Calculated properties

Formula & Space group & Functional & Remark & Net moment [μB/atom] \\
\hline
rhombohedral Nd2 O3 & R-3c, No. 167 & HSE06 & 4f moments left out & 0.0 \\
orthorhombic La3 Ni4 & Cmcm, No. 63 & r2SCAN+rVV10 & - & 0.0 \\
tetragonal Ca1 Hg1 P4 Si2 & I-4, No. 82 & r2SCAN & - & 0.0 \\
Li6TaNbTe8 & P-4m2 & r2SCAN & - & 0.0 \\
4H-SnSe₂ & - & optB86b-vdW & - & 0.0 \\
tetragonal Ag1 Al3 As2 Te2 & P-4m2, No. 115 & HSEsol & - & 0.0 \\
orthorhombic Au2 Pd1 Y1 & Pmmn, No. 59 & r2SCAN & - & 0.0 \\
BaAl2O4 & P6322 & r2SCAN & - & 0.0 \\
Nb2VC2 & R3m & r2SCAN & - & 0.0 \\
tetragonal Cu1 Ti1 W1 & P4/nmm, No. 129 & LDA & - & 0.0 \\
tetragonal Cd1 Ga4 S1 Sb4 & I-4, No. 82 & r2SCAN & - & 0.0 \\
defect chalcopyrite ZnGa2Se4 & I-4 & r2SCAN & - & 0.0 \\
RbCuHfSe3 & Cmcm & r2SCAN & - & 0.0 \\
orthorhombic B6 Mn2 Y1 & Immm, No. 71 & r2SCAN & - & 0.0 \\
monoclinic Al1 C4 V8 & C2/m, No. 12 & r2SCAN & the magnetic order is undecided & 0.0 \\
orthorhombic Ce3 Cu4 Ge4 & Immm, No. 71 & r2SCAN & the magnetic order is undecided & 0.0 \\